Calculated properties

ScZn2Ge in P4/mmm, neutral zinc-on-scandium antisite defect (Zn_Sc), 32-atom cell by WC -> near-Fermi-level density of states (DOS, window half-width ≈ 0.4 eV) 0.345 states/eV per atom